{"formula": "fluorinated m-ZrO₂(1̄11) with 18.0 F/nm²", "case": "reaction Zr(CO)* + 4 F* → Zr vacancy + ZrF4(CO)(g) at a top Zr atom (originally bonded to 6 F; already out on the surface, 6.4 Å from its lattice site), reconstructed surface, 1.33 nm² cell", "xc": "rev-vdW-DF2//r2SCAN+rVV10", "remark": "not checked against measurements; a state may be metastable; the surface has many rebuilt forms, and lower ones may exist; the surface is metastable, as it has a lower form", "etch product desorption energy [eV]": 2.16}
{"formula": "a-In–Ga–Zn–O with cation ratio In:Ga:Zn = 1:1:4", "case": "O atom (neighbours Ga at 1.86 Å (which has 4 O), Zn at 2.07 Å (5 O), Zn at 2.09 Å (4 O), In at 2.25 Å (5 O)), defect-free, melt-quenched sample 5, broadened by 1 eV, energy scale aligned to the experimental peak of ZnO", "xc": "r2SCAN with half a core hole", "remark": "not checked against measurements; a learned potential made the glass", "maximum cross-section σ_max of the 1st of 4 O K-edge absorption peaks [Mb]": 1.02, "O K-edge absorption cross section at the 2nd of 4 peaks [Mb]": 0.90, "σ_peak (O K-edge XAS, peak 3 of 4) [Mb]": 0.85, "σ_abs at the 4th of 4 O K-edge maxima [Mb]": 0.44}
{"formula": "an intermediate of the gas-phase oxidative addition TaHCp2 + SiH4 → TaH2(SiH3)Cp2", "case": "triplet, with both the old and the new bonds", "xc": "ωB97X-D3(BJ)", "relative entropy at 298 K and 1 bar (vs. separated reactants) [J/(mol K)]": -135.3, "hydrogen–silicon interatomic distance for the additional bond joining the reactants [angstrom]": 1.76, "Mayer bond order of the extra hydrogen–silicon bond connecting the two reactant fragments": 0.40, "Hirshfeld group charge Q of the atoms originating from the first reactant [e]": 0.19, "net spin population on the first reactant fragment": 1.78}
{"formula": "amorphous In-Ga-O with In:Ga = 1:1", "case": "In atom (neighbours O at 2.06, 2.10, 2.16 and 2.21 Å; H at 1.80 Å; nearest metal Ga at 3.14 Å; 1.8 Å from the defect) at an O vacancy holding two H (charge 0; as two H on metals; the missing O was bonded to 3 In and 1 Ga; nearest metals In at 1.9 Å, In at 2.1 Å, Ga at 2.4 Å, In at 2.5 Å and In at 3.9 Å)", "xc": "HSE06 on r2SCAN geometries", "remark": "such values missed their lab check, which had only other elements; a learned potential made the glass", "¹¹⁵In C_Q [MHz]": -187, "EFG tensor asymmetry": 0.60}
{"formula": "amorphous In-Ga-O with In:Ga = 2:1", "case": "In atom (bonded to 6 O; to 5 O without the defect; 3.56 Å from the defect) at an O vacancy (charge +2; the missing O was bonded to 4 In; nearest metals In at 2.1 Å, In at 2.2 Å, In at 2.4 Å, In at 2.7 Å and In at 3.2 Å)", "xc": "r2SCAN", "remark": "such values missed their lab check, which had only other elements; a learned potential made the glass", "¹¹⁵In C_Q [MHz]": -176, "EFG tensor asymmetry": 0.53}
{"formula": "silicon-I", "case": "Se on a lattice site complexed with Al on a lattice site, net magnetization 0 μB (q = +1), 1 μB (q = 0)", "xc": "r2SCAN", "remark": "this method missed its lab check", "donor level (+1/0) above Ev [eV]": 0.59, "donor level (+1/0) below Ec [eV]": 0.18}
{"formula": "CH₃CH₂I* → CH₂CH₂I* + H* on Rh(111) already carrying 3.0 × 10¹⁴ CH₂CHCH₂/cm²", "case": "A = 1.01 nm²", "xc": "optB88-vdW//rev-vdW-DF2", "remark": "the same calculation in rev-vdW-DF2 missed its lab check on clean surfaces' barriers; any barrier to entering the layer is left out", "transition-state level on the energy profile, with the gas-phase reactant as zero [eV]": 0.15}
{"formula": "cubic gold", "sg": "#225", "case": "Cd impurity", "xc": "r2SCAN", "remark": "this method missed its lab check on differences between solutes", "equilibrium Ea for diffusion via vacancies, from the ground-state site [eV]": 0.87}
{"formula": "interstitial H near the pseudomorphic Al₀.₂₅Ga₀.₇₅As/GaAs(001) interface", "case": "0.1 Å into GaAs from interface 1, bonded to 1 As + 1 Ga at charge +1 and to 1 Ga at charge -1", "xc": "TASK", "remark": "one site in one model; the same calculation in HSE06 missed its lab check", "thermodynamic charge transition level ε(+1/-1) referenced to the GaAs valence band maximum [eV]": 0.77}
{"formula": "in-plane diffusion of Ti in the Σ = 7 (321)[1̄11] symmetric tilt grain boundary of Ir (fcc)", "xc": "r2SCAN", "remark": "this method missed its lab check", "energy of Ti in the substitutional position above its ground-state configuration there [eV]": 0.00, "energy of the Ti_Ir–V_Ir pair relative to the most stable Ti state there [eV]": 1.19}
{"formula": "amorphous Ga-Zn oxide (Ga:Zn = 2:1)", "case": "Ga atom (bonded to 4 O; 3.11 Å from the defect) at interstitial H (charge -1; as H on metal; nearest metals Ga at 1.5 Å, Ga at 2.5 Å, Ga at 2.8 Å, Ga at 3.0 Å and Ga at 3.1 Å)", "xc": "r2SCAN", "remark": "such values missed their lab check; a learned potential made the glass; usually not the lowest form at this charge", "quadrupole interaction constant C_Q of the ⁷¹Ga nucleus [MHz]": -14.1, "EFG tensor asymmetry": 0.47}
{"formula": "interstitial O in amorphous In-Ga-Zn oxide (In:Ga:Zn = 5:1:3)", "case": "mean over sites", "xc": "DD-PBE0", "remark": "a learned potential made the glass; not checked against measurements; it may sooner change its charge at most sites; a lower hop is often missed", "lowest single-hop barrier (charge -2, the spare oxide ion moves on) [eV]": 0.99, "lowest single-hop barrier (charge 0, the O-O bond passes to another pair of O) [eV]": 1.46}
{"formula": "HfS₂, P-3m1 phase, with 11.1% of Hf replaced by Ta (1.7 × 10^21 cm^-3)", "case": "layered bulk crystal, periodic neutral dopants, pristine r2SCAN+rVV10 cell, no SOC", "xc": "HSE06 on r2SCAN+rVV10 geometries", "remark": "not checked against measurements; its carriers are neither clearly free nor bound", "average energy of the lowest majority-spin Ta d-like level in the conduction band referenced to the VBM [eV]": 2.04, "bottom of the lowest Ta d level in the majority-spin channel of the conduction band, relative to the valence band maximum [eV]": 2.04, "maximum energy of the lowest majority-spin Ta d-like conduction-band resonance above E_VBM [eV]": 2.04, "electron filling of the lowest-lying majority-spin tantalum d level within the conduction band [%]": 0.0, "share on Ta of the lowest majority-spin Ta d level in the conduction band [%]": 58}
{"formula": "atomic Br adsorbed on Sc/Si-terminated ScSi(010) (axes c < a < b)", "xc": "r2SCAN+rVV10//rev-vdW-DF2", "remark": "the same calculation in rev-vdW-DF2 missed its lab check on binding energies", "harmonic Gibbs free energy of adsorption at 10 Pa and 200 °C [eV]": -3.56, "harmonic Gibbs free energy of adsorption at 10 Pa and 300 °C [eV]": -3.36, "harmonic Gibbs free energy of adsorption at 10 Pa and 400 °C [eV]": -3.16}
{"formula": "the reaction SiH4* + Br* → SiH3* + HBr* on Mo(321) precovered with 6.3 Br per nm²", "case": "1.11 nm² cell", "xc": "rev-vdW-DF2", "remark": "not checked against measurements; the layer rearranges into a higher form than its reference, and a lower one may exist; an adsorbed state may be short-lived; it may split as it lands", "surface reaction energy ΔE, each adsorbate in its own cell [eV]": 0.62}
{"formula": "TiN(111), with a full layer of O in the places of the next N, and H on one O in three", "case": "F atom (bonded to C; one of 6 alike) of intact adsorbed hexafluoroacetylacetone (enol), coverage 1.08 per nm²", "xc": "PBEsol ΔSCF on r2SCAN+rVV10 geometries", "remark": "not checked against measurements; an idealized termination; a bond of the surface opens", "core-level F 1s binding-energy shift (relative to F bonded to C in gaseous Hhfac, a mean over 6 such atoms, after adding the adsorbate-free surface's work function) [eV]": -3.05}
{"formula": "water attack on the SiN_x model cluster Si(NH₂)₂(OH)-NHSiH₃ in the aqueous phase with rupture of the Si–N bond", "case": "6 additional explicit water molecules, pure water, associative mechanism", "xc": "LC-ωPBE-D3(BJ)/SMD//B3LYP-D4", "remark": "this method missed its lab check", "G_rel of the reactant complex (RC) at 25 °C, with the infinitely separated reactants set to zero [kJ mol⁻¹]": 10.1, "Gibbs free energy of the first intermediate (adduct) relative to the separated reactants at 25 °C [kJ mol⁻¹]": 45.6, "ΔG(separated reactants → adduct Int2) at 25 °C [kJ mol⁻¹]": 41.5, "G_rel of the 3rd intermediate (adduct, T = 25 °C, zero at isolated reactants) [kJ mol⁻¹]": -10.3, "Gibbs free energy change at 25 °C from the separated reactants to transition state 4 (H-transfer step) [kJ mol⁻¹]": 18.5, "Gibbs free energy of the fourth intermediate (adduct) relative to the separated reactants at 25 °C [kJ mol⁻¹]": 14.2}
{"formula": "H₂O₂-induced Ge-O bond rupture in Ge(OH)F₂-OSiH₃ in water, without breaking the O-O bond of H₂O₂, a cluster model of SiGe's oxide", "case": "3 added explicit waters, c(etchant) = 1 mol/L, along the associative path", "xc": "LC-ωPBE-D3(BJ)/SMD//B3LYP-D4", "remark": "this method missed its lab check; the change with temperature is unreliable; another of the molecules may react from a side branch more easily", "log10 k (Eyring, per bond, k in s⁻¹, 80 °C, 1 M etchant)": 5.3}
{"formula": "silicon adatom on the silicon-terminated (112) face of WSi₂ (C11b)", "case": "lowest-energy surface reconstruction found within the (1×1) cell", "xc": "PBEsol + transition-state theory with r2SCAN vibrations", "remark": "the same calculation in r2SCAN missed its lab check on pure metals' adatoms; this form of the face wouldn't be stable in equilibrium", "log10 of the [111̄]-direction defect diffusion coefficient in cm²/s at 300 °C": -10.1}
{"formula": "V interstitial in a-Ti₄₇N₃₃O₂₀", "case": "geometry-optimized from the largest cavities, site average", "xc": "RPBE on r2SCAN geometries", "remark": "the same calculation in r2SCAN missed its lab check; a learned potential made the glass; an estimate, as the glass settled further at some sites; single hops understate the barrier to diffusion", "solution energy at the transition state of the lowest-barrier hop (bulk V reference) [eV]": 1.74}
{"formula": "tetragonal niobium trialuminide", "sg": "#139", "case": "D0₂₂, (110)[11̄1] shear, other stress components relaxed", "xc": "r2SCAN", "minimum acoustic wave modulus ρv_min² (21% shear strain) [GPa]": 1.1}
{"formula": "SiF₂I₂(ads) → SiF₂I(ads) + I(ads) on hexagonal MoSi₂(101̄1) (Si termination)", "xc": "optB88-vdW//rev-vdW-DF2", "remark": "the same calculation in rev-vdW-DF2 missed its lab check", "forward activation barrier from the adsorbed reactant [eV]": 0.42, "transition-state level on the energy profile, with the gas-phase reactant as zero [eV]": -0.25}
{"formula": "Al2Sc", "sg": "Fd-3m", "case": "free-standing 1.19 nm diameter [110] nanowire, 33 atoms per repeat, as Al22Sc11", "xc": "r2SCAN", "remark": "magnetic here, unlike the bulk, perhaps spuriously", "largest local magnetic moment on any atom [Bohr magnetons]": 0.54, "minimum local magnetic moment (negative if antiparallel to the largest) [Bohr magnetons]": -0.01, "sum of local magnetic moments per 33-atom cell [Bohr magnetons]": 3.74}
{"formula": "hexagonal vanadium aluminum carbide", "sg": "#194", "case": "vacancy-mediated Mo diffusion, substitutional on the Al site, paired with V_Al", "xc": "r2SCAN", "remark": "not checked against measurements; activation energies built on it missed their lab check", "migration energy in the (001) plane [eV]": 1.34, "highest saddle-point energy for solute jumps, relative to the most stable solute–vacancy pair [eV]": 1.34}
{"formula": "Si–O bond cleavage in SiF₃-OHf(OH)₃ (hafnium silicate cluster model) by H₃PO₄ in aqueous solution", "case": "3 added explicit waters, c(etchant) = 1 mol/L, along the associative path", "xc": "ωB97M-V/SMD//B3LYP-D4", "remark": "this method missed its lab check; includes the metal's uptake of water; the metal may hold too few waters; forms with a further bridge, which can be much lower, were left out", "E_elec(RC) rel. to isolated reactants [kJ mol⁻¹]": -141.9, "TS1 electronic energy relative to the free reactants (Si-O bond forms) [kJ mol⁻¹]": -118.1, "first-intermediate (adduct) electronic energy relative to the free reactants [kJ mol⁻¹]": -142.8, "electronic energy of the second saddle point (H transfer) relative to the separated-reactant asymptote [kJ mol⁻¹]": -99.4, "electronic energy change on forming the second intermediate (an adduct) from the isolated reactants [kJ mol⁻¹]": -129.9, "electronic energy of the third transition state (Si–O bond breaking) with respect to the separated reactants [kJ mol⁻¹]": -81.7}
{"formula": "3C-silicon carbide", "case": "Si vacancy complexed with an O substitutional on C, ground-state configuration in each charge state", "xc": "r2SCAN", "remark": "the spin is unsure; not checked against measurements", "lowest eigenvalue of the elastic dipole tensor in charge state 0 (positive for lattice expansion) [eV]": -4.8, "intermediate eigenvalue of the elastic dipole tensor in charge state 0 (positive for lattice expansion) [eV]": -4.8, "elastic dipole tensor, max. principal value (q = 0, > 0 for expansion) [eV]": 5.1}
{"formula": "orthorhombic ordered Mg₀.₅Zn₀.₅O", "sg": "#26", "case": "Cr substitutional on Zn, atomically ordered alloy", "xc": "DD-RSH-CAM", "distance between Cr and its nearest neighbor O in the +2 charge state [angstrom]": 1.77, "off-centre displacement of the Cr atom at charge +2 [angstrom]": 0.01, "distance between Cr and its nearest neighbor O in the +1 charge state [angstrom]": 1.89, "off-centre displacement of the Cr atom at charge +1 [angstrom]": 0.07, "distance between Cr and its nearest neighbor O in the 0 charge state [angstrom]": 2.01, "off-centre displacement of the Cr atom at charge 0 [angstrom]": 0.10}
{"formula": "cyclo[C(CH3)(SiI3)CHCHCHCH] adsorbed on Si-terminated HfSi(210) (axes b < c < a)", "xc": "RPBE//rev-vdW-DF2", "remark": "the same calculation in rev-vdW-DF2 missed its lab check; an adsorbate has partly split; some starts fell apart, so it may be short-lived", "surface binding energy of the adsorbate, Eb (negative if bound) [eV]": -0.08, "ΔEf [CH₄(g)/SiH₄(g)/HI(g)/H₂(g) reference] [eV]": 5.66}
{"formula": "gaseous IrMeCl", "case": "name: chloro(methyl)iridium", "xc": "binary-encounter-Bethe (BEB) theory on G0W0 levels//ωB97X-D3(BJ)", "remark": "not checked against measurements; a ground state's spin is unsure", "total electron impact ionisation cross-section at 70 eV [Å²]": 14.1, "total electron impact ionisation cross-section at 100 eV [Å²]": 13.5, "total electron impact ionisation cross-section at 200 eV [Å²]": 10.6, "total electron impact ionisation cross-section at 500 eV [Å²]": 6.17, "total electron impact ionisation cross-section at 1000 eV [Å²]": 3.72}
{"formula": "α-cristobalite SiO2(101) with 4.9 Si-CH3 per nm²", "case": "recoil ejection of Si(CH3) from the surface, center-of-mass impulse on Si(CH₃) along the outward normal, with its Si atom 2.42 Å below the highest atom and 3 Si-O bonds to the substrate, cell area 1.63 nm², T = 0 K", "xc": "RPBE on r2SCAN geometries", "remark": "not checked against measurements", "unrelaxed removal energy of neutral Si(CH₃) (all atoms fixed) [eV]": 14.79}
{"formula": "reconstructed clean m-HfO₂(001) surface, subsequently with S substituted for O at 2.8 nm⁻²", "case": "recoil ejection of Hf from the surface, kick along the outward normal to the Hf atom, which has 4 Hf-O and 2 Hf-S bonds to the surface and lies 1.16 Å below the highest atom, 1.06 nm² cell at 0 K, one trajectory after a recoil of 16.98 eV, the departing fragment being the kicked atoms with any ligands that hung on them, less any that have broken away", "xc": "r2SCAN molecular dynamics", "upward displacement of the departing fragment at t = 13.77 fs [angstrom]": 0.58, "upward displacement of the departing fragment at t = 25.47 fs [angstrom]": 1.02, "upward displacement of the departing fragment at t = 40.96 fs [angstrom]": 1.56, "upward displacement of the departing fragment at t = 58 fs [angstrom]": 2.09, "upward displacement of the departing fragment at t = 72.98 fs [angstrom]": 2.52, "upward displacement of the departing fragment at t = 93.98 fs [angstrom]": 3.05}
{"formula": "amorphous Ga-Zn-O with Ga:Zn = 1:5", "case": "Ga atom (bonded to 4 O; to 5 O without the defect; 2.44 Å from the defect) at an O vacancy holding one H (charge +1; as H on metal; the missing O was bonded to 1 Ga and 2 Zn; nearest metals Zn at 1.7 Å, Zn at 1.9 Å, Ga at 2.4 Å, Zn at 2.8 Å and Zn at 2.8 Å)", "xc": "r2SCAN", "remark": "not checked against measurements; a learned potential made the glass; without the cell's charged background, about 0.2 eV higher per unit of positive charge; with the core hole its sign may differ", "Ga 1s XPS binding energy shift (initial-state approximation) referenced to the mean of all Ga sites in the defect-free film [eV]": 0.55, "ΔEB(Ga 1s, initial state) with respect to the same site in the defect-free cell [eV]": 0.47}